{"compound": "unsupported (112) nanosheet comprising 8 cationic layers of t-HfO₂ (P42/nmc)", "system": "indexed on a 3.6 × 3.6 × 5.2 Å cell, with 3 H2O taken up on each face per 36 Å² cell", "method": "PBEsol on r²SCAN+rVV10 geometries", "remark": "not checked against measurements; it may have no barrier to the lower form; some molecules are loosely bound and turn easily; sensitive to the arrangement of H; only metastable", "magnitude of the difference between its faces' vacuum levels [eV]": 0.00}
{"compound": "a free-standing (101) film of 5 cation layers cut from tetragonal (P42/nmc) Hf0.5Zr0.5O2", "system": "indexed on a 3.6 × 3.6 × 5.2 Å cell, Hf and Zr in alternate planes, with 4 HF taken up on each face per 45 Å² cell", "method": "PBEsol on r²SCAN+rVV10 geometries", "remark": "not checked against measurements; it may have no barrier to the lower form; sensitive to the arrangement of H; only metastable", "magnitude of the difference between its faces' vacuum levels [eV]": 0.03}